First-principles data

Mo, (001) film, about 11 Å thick, with W for the outermost Mo
functional: DFT-LDA
work function: 4.5 eV

anti-rutile dititanium nitride, (0 0 1)-oriented surface, slab thickness = 7.5 Å
functional: r2SCAN meta-GGA
work function: 3.1 eV

epsilon-tantalum mononitride (P-62m, no. 189), (10-10)-oriented surface, slab thickness = 15.1 Å
functional: DFT (PBE)
work function: 3.9 eV
experiment: TaN (phase not stated): work function 4.3 eV (film, approximate, gate metal)

ZrTeSe, sheet
functional: HSE06 hybrid DFT
remark: doubtful: the step to a band edge, which was taken from another method's bands, may not hold here
work function: 5.1 eV

MgAl (Fd-3m), (001) surface, 10.6 Å film
functional: DFT (PBEsol)
remark: doubtful: the k-mesh, or the interpolation on it, may be too coarse
work function: 3.9 eV

InYN2 (P4/mmm, no. 123), (1 1 0)-oriented surface, slab thickness = 4.8 Å
functional: DFT (PBEsol)
work function: 3.6 eV

In3Ag2 (P-3m1, no. 164), (0001)-oriented surface, slab thickness = 11.7 Å
functional: DFT-LDA
work function: 4.3 eV

Ge3Si2C (Imm2), (100) surface, 7.2 Å film
functional: r2SCAN+D3(BJ)
work function: 4.8 eV

CoNiGeSi (P21/m), (010) surface, 9.8 Å film
functional: DFT-LDA
work function: 4.6 eV

NbSSe (R3m), sheet, 1 layer
functional: PBE+D3(BJ)
remark: doubtful
work function: 5.6 eV

loellingite iron diarsenide, (1 0 0)-oriented surface, slab thickness = 13.1 Å
functional: r2SCAN+rVV10
work function: 4.9 eV

rock-salt ScP (Fm-3m), (110) surface, 9.3 Å film
functional: DFT-LDA
work function: 4.6 eV